{"compound": "Na2PbMnCl6", "space_group": "R3", "system": "Br substituting for Cl (site 1 of 2), 1 in 24", "method": "r2SCAN+rVV10", "remark": "doubtful: it includes the strain energy of another functional's geometry", "substitution energy [eV]": 0.36}
{"compound": "rhombohedral Ga1 La1 Ni2", "space_group": "R-3m, no. 166", "system": "cobalt replacing nickel, 1 of 16 replaced", "method": "LDA", "remark": "doubtful: it includes the strain energy of another functional's geometry", "substitution energy [eV]": 0.32}
{"compound": "theta-Al2O3", "space_group": "C2/m", "system": "Ge substituting for O (site 2 of 3), 1 in 36", "method": "SevenNet-0 (machine-learned potential)", "substitution energy [eV]": 11.05}
{"compound": "Sc3Ni2Ga", "space_group": "P4/mmm", "system": "Co substituting for Ni, 1 in 8", "method": "r²SCAN", "substitution energy [eV]": 0.50}
{"compound": "trigonal ordered WS0.25Te1.75", "space_group": "P3m1, no. 156", "system": "iodine replacing tellurium (site 1 of 7), 1 of 28 replaced", "method": "r2SCAN+rVV10", "remark": "doubtful", "substitution energy [eV]": 0.76}
{"compound": "monoclinic Be1 S3 Se3 Zn5", "space_group": "Cm, no. 8", "system": "arsenic replacing sulfur (site 2 of 3), 1 of 9 replaced", "method": "PBEsol", "remark": "doubtful: it relaxed to a cell whose proportions differ from the given one's by over 8%", "substitution energy [eV]": 2.47}
{"compound": "ZnC4H2O4", "space_group": "C2/c", "system": "P substituting for C (next to 1 H), 1 in 16", "method": "BEEF-vdW", "remark": "doubtful: it includes the strain energy of another functional's geometry", "substitution energy [eV]": 1.33}
{"compound": "tetragonal Ir1 Pt2 Ti1", "space_group": "P4/mmm, no. 123", "system": "gold replacing platinum, 1 of 16 replaced", "method": "TM", "remark": "doubtful: it includes the strain energy of another functional's geometry", "substitution energy [eV]": 1.05}